First-principles data

Ti4CNH2 (R-3m) | r2SCAN meta-GGA | volume 9.7 Å³ per atom
Dy3CuGeSe7 (No. 173) | r2SCAN meta-GGA (remark: 4f moments left out) | magnetic moment 0.00 μB per atom
YInP2Se6 (No. 4) | r2SCAN meta-GGA | density 4.64 g/cm³ | energy above competing phases 80 meV/atom | cohesive energy 3.56 eV/atom
TaVC2 (No. 166) | DFT (PBEsol) | volume 9.9 Å³ per atom